{"compound": "cubic KSbF6", "space_group": "Fm-3m", "system": "+1.5% uniaxial strain along [001]", "method": "LDA", "V/N [Å3/atom]": 21}
{"compound": "orthorhombic GaAlCd2Ti2Hf2", "space_group": "Pmm2", "method": "r2SCAN", "V/N [Å3/atom]": 18}
{"compound": "orthorhombic HgMgSeTe", "space_group": "Pmm2", "method": "PBEsol", "V/N [Å3/atom]": 31}
{"compound": "rhombohedral InTi2N", "space_group": "R3m", "method": "PET-OMAD-S (machine-learned potential)", "V/N [Å3/atom]": 14}
{"compound": "trigonal TaTiNb2C4", "space_group": "P3m1", "method": "HSEsol+SOC", "V/N [Å3/atom]": 12}
{"compound": "monoclinic IrPd2CoGe8", "space_group": "C2", "system": "at 9 GPa", "method": "LDA", "V/N [Å3/atom]": 15}
{"compound": "tetragonal Ga7N5P2", "space_group": "I-4m2", "system": "+1% uniaxial strain along [001]", "method": "r2SCAN", "V/N [Å3/atom]": 14}
{"compound": "Zn5S3Se2", "space_group": "R3m", "method": "r2SCAN", "V/N [Å3/atom]": 21}
{"compound": "tetragonal Sc2Y2O", "space_group": "P4/mmm", "system": "at 6 GPa", "method": "PBEsol", "V/N [Å3/atom]": 19}
{"compound": "tetragonal Sc4Sb2PSe", "space_group": "P4/mmm", "method": "MS-PBEl", "V/N [Å3/atom]": 23}
{"compound": "Mg2Hg2Zn3CuS8", "space_group": "Pm", "method": "r2SCAN", "V/N [Å3/atom]": 21}
{"compound": "Fr4MgP2", "space_group": "R-3m", "method": "HSE06", "V/N [Å3/atom]": 48}
{"compound": "cubic TaNaF6", "space_group": "Fm-3m", "system": "+1% biaxial strain in the (111) plane", "method": "PBEsol", "V/N [Å3/atom]": 19}
{"compound": "CsKMoBr6", "space_group": "F-43m", "method": "PBEsol", "V/N [Å3/atom]": 32}
{"compound": "tetragonal In5IrHf", "space_group": "P4/mmm", "method": "HSE06", "V/N [Å3/atom]": 22}
{"compound": "Eu3HgSTe3", "space_group": "R3m", "system": "+3% biaxial strain in the (11-20) plane", "method": "r2SCAN", "V/N [Å3/atom]": 32}